According to MACE-MPA-0 (machine-learned potential), VInCs4P4 in I222 (+2.25% shear deformation between [010] and [100]) has a strain-induced change in total energy of 0.775 meV per atom and a shear stress τ of 0.315 GPa. According to MACE-MPA-0 (machine-learned potential), Zn2SSe in P3m1 ((0001) in-plane biaxial strain of -1.2%) has a strain-induced change in total energy of 2.638 meV per atom and a ⟨σ∥⟩ (tension positive) of -1.633 GPa. At the PET-OMat-S (machine-learned potential) level, Al3Ga2InP6 in Pm ((010) in-plane biaxial strain of +1%) shows a strain-induced change in total energy of 2.137 meV per atom and a ⟨σ∥⟩ (tension positive) of 1.573 GPa. According to PBE+D3(BJ), BiSbS2 in P3m1 ((0001) in-plane biaxial strain of +3.6%) has a strain-induced change in total energy of 17.74 meV per atom and a ⟨σ∥⟩ (tension positive) of 3.038 GPa. At the DFT (PBE) level, LiF (+1% biaxial (001) strain at constant perpendicular cell length) shows a strain-induced change in total energy of 0.689 meV per atom and a ⟨σ∥⟩ (tension positive) of 1.516 GPa. According to PET-MAD-S 1.6 (machine-learned potential), SnGeSi2O8 in C2 (+3% biaxial strain in the (001) plane) has a strain-induced change in total energy of 3.186 meV per atom and a ⟨σ∥⟩ (tension positive) of 1.076 GPa. According to DFT (PBE), SnGe3Si2N8 in Pm (+3% shear strain between [001] and [010]) has a strain-induced change in total energy of 1.931 meV per atom and a shear stress τ of 1.631 GPa. At the PET-OMAD-S (machine-learned potential) level, Bi3Ga2In in I-4m2 (+3% biaxial (001) strain at constant perpendicular cell length) shows a strain-induced change in total energy of 14.45 meV per atom and a ⟨σ∥⟩ (tension positive) of 2.143 GPa. At the DFT (PBEsol) level, Ga5P3As2 in R3m (+0.5% uniaxial strain along [0001]) shows a strain-induced change in total energy of 0.203 meV per atom and a longitudinal stress in uniaxial tension (+) or compression (−) of 0.738 GPa. According to PET-OMat-S+D3(BJ) (machine-learned potential), ZnCdO2 in Cm ((001) in-plane biaxial strain of -3%) has a strain-induced change in total energy of 9.467 meV per atom and a ⟨σ∥⟩ (tension positive) of -3.634 GPa. According to Stillinger-Weber (force field), Hg2SSe in P-4m2 (uniaxial strain ε = +0.5% along [001]) has a strain-induced change in total energy of 0.091 meV per atom and a longitudinal stress in uniaxial tension (+) or compression (−) of 0.220 GPa. At the DFT-LDA level, rutile WO2 in P4_2/mnm (+2.4% biaxial (001) strain at constant perpendicular cell length) shows a strain-induced change in total energy of 31.06 meV per atom and a ⟨σ∥⟩ (tension positive) of 18.25 GPa.